r²SCAN predicts that the (123) facet of tetragonal CaFeO4 (calcium ferrate(VI)) (space group I4_1/a) has a surface energy σ of 0.73 J/m2.

r²SCAN gives the hexagonal Fe3ScSi2(21-32) surface (space group P6/mmm) a surface energy σ of 2.24 J/m2.